DFT results

compound & case & method & remark & result \\
\hline
H-terminated Si$_{0.5}$Ge$_{0.5}$(100)-(2×1) with one H per dimer atom & etch step (*Ge)(*Si)Ge(OH)2 + H2O(g) → (*Ge)Ge(OH)3 + *SiH (H2O breaking the Ge-Si back bond; once the site has reacted with 1 H2O), reactive Ge, pre-reaction bond lengths O 1.79, O 1.80, Si 2.40, Ge 2.44 Å, 2.40 Å bond broken, 1.22 nm² supercell & r²SCAN+rVV10 & its k-points omit Γ, so the gap may be too wide; one random arrangement of the alloy & highest occupied orbital energy of the initial slab on the absolute vacuum scale -5.06 eV; energy of the lowest unoccupied state of the initial slab, referenced to vacuum -3.37 eV \\
bare monoclinic ZrO2(001) & etch step CH3F(g) → CH3 (on 1 O) + F (on 2 Zr) (CH3F breaking its C-F bond), 1.07 nm² cell & r²SCAN+rVV10 & the surface is metastable, as it has a lower form & highest occupied orbital energy of the initial slab on the absolute vacuum scale -7.34 eV; energy of the lowest unoccupied state of the initial slab, referenced to vacuum -3.37 eV; μ$_⊥$(TS) − μ$_⊥$(initial surface) per cell, positive toward the vacuum 0.53 e Å \\